Calculated properties

crystal; system; method; remark; result
an α-In2Se3-type monolayer of AlGaS2Se (S-Al-Se-Ga-S from the bottom); the polar form is the one with its fourfold metal below, uniform polarization reversal at fixed lattice; r2SCAN; not checked against measurements; "switching barrier (from the polar form) 15.71 meV per 5-atom cell; switching barrier (back from the reversed form) 362.76 meV per 5-atom cell"
In2S2Se quintuple layer of α-In2Se3 type (Se-In-S-In-S from the top); polar structure (tetrahedral metal below), homogeneous polarization reversal with the lattice held fixed; LDA; not checked against measurements; "switching barrier (from the polar form) 39.50 meV per 5-atom cell; switching barrier (back from the reversed form) 40.64 meV per 5-atom cell"
an α-In2Se3-type monolayer of GaInSSe2 (Se-Ga-S-In-Se from the bottom); the polar form is the one with its fourfold metal below, uniform polarization reversal at fixed lattice; HSE06 on r²SCAN+rVV10 geometries; "not checked against measurements; may be much lower on another path; not at this method's own saddle"; switching barrier (from the polar form) 552.59 meV per 5-atom cell
α-In2Se3-type monolayer of AlInTe3 (Te-Al-Te-In-Te from the bottom); polar structure (tetrahedral metal below), homogeneous polarization reversal with the lattice held fixed; r2SCAN; not checked against measurements; "switching barrier (from the polar form) 166.33 meV per 5-atom cell; switching barrier (back from the reversed form) 91.72 meV per 5-atom cell"